Simulation summary

Q: What does ωB97M-V/SMD//B3LYP-D4 with no outer waters give for [SnCl3(OH)]²⁻(aq) (singlet seesaw complex)?
A: The intrinsic atomic orbital charge on Sn is 0.81 e, the mean intrinsic atomic orbital charge per Cl ligand is -0.72 e, the intrinsic atomic orbital charge on the hydroxide ligand is -0.65 e and the intrinsic atomic orbital charge on the most positive H is 0.362 e.

Task: estimate the ωB97M-V/SMD//B3LYP-D4 with no outer waters result for the aqueous species Sn(NH3)3(H2O)2²⁺ (roughly square pyramidal, singlet).
Answer: intrinsic atomic orbital charge on Sn 1.07 e, mean intrinsic atomic orbital charge per ammonia ligand 0.26 e, mean intrinsic atomic orbital charge per water ligand 0.08 e and intrinsic atomic orbital charge on the most positive H 0.420 e

Task: estimate the ωB97M-V/SMD//B3LYP-D4 with no outer waters result for the aqueous species Sn(NH3)5²⁺ (roughly square pyramidal, singlet).
Answer: intrinsic atomic orbital charge on Sn 1.00 e, mean intrinsic atomic orbital charge per ammonia ligand 0.20 e and intrinsic atomic orbital charge on the most positive H 0.343 e

Q: What does ωB97M-V/SMD//B3LYP-D4 with no outer waters give for [Sn(OH)3(H2O)3]⁺ in aqueous solution (octahedral, S = 0)?
A: The intrinsic atomic orbital charge on Sn is 2.00 e, the mean intrinsic atomic orbital charge per hydroxide ligand is -0.54 e, the mean intrinsic atomic orbital charge per water ligand is 0.20 e and the intrinsic atomic orbital charge on the most positive H is 0.450 e.